First-principles data

Within PBEsol, DyCuPb [F-43m] is found to have a compression modulus of 66 GPa.
Within r²SCAN+D3(BJ), trigonal hafnium zirconium niobium sulfide (Hf<sub>2</sub>Zr<sub>2</sub>NbS<sub>10</sub>) [P3m1] (ε<sub>biax</sub> = +1% in the (0001) plane, all other strains zero) is found to have an average DOS within approximately ±0.4 eV of the Fermi level of 0.192 states/eV per atom, an E<sub>strained</sub> − E<sub>unstrained</sub> of 2.238 meV atom⁻¹ and a ⟨σ<sub>∥</sub>⟩ (tension positive) of 1.742 GPa.
Within HSE06, rhombohedral zinc tin oxide (ZnSnO<sub>3</sub>) [R-3c] is found to have an E<sub>form</sub> of -1.60 eV atom⁻¹.
Within PBEsol, rhombohedral sodium scandium lead oxide (NaScPb<sub>2</sub>O<sub>6</sub>) [R3] is found to have a lowest zone-centre optic mode frequency (negative when imaginary) of 120.4 cm^-1.
Within PBEsol, monoclinic In<sub>3</sub>Ga<sub>4</sub>SbAs<sub>6</sub> [Cm] is found to have a calculated bandgap of 0.00 eV.
Within LDA, trigonal CsGeBiI<sub>6</sub> [P312] is found to have a calculated bandgap of 2.32 eV.
Within SCAN0, C12H11Cl3CoN6 [P-1] (at 1 GPa) is found to have a magnetization M of 0.09 μB/atom.
monoclinic Pb<sub>7</sub>S<sub>2</sub>Se<sub>2</sub>Te<sub>3</sub> [C2/m] was studied in r2SCAN, where its hole effective mass (harmonic mean over directions) equals 0.135 m_e.